Calculated properties

AlB6As7 (R3, #146) by DFT (PBEsol) → directionally averaged hole effective mass (harmonic mean) 0.236 m0
Co3GaGe2 (P6/mmm, #191) by DFT (PBEsol) → magnetic moment per atom 0.1 Bohr magnetons per atom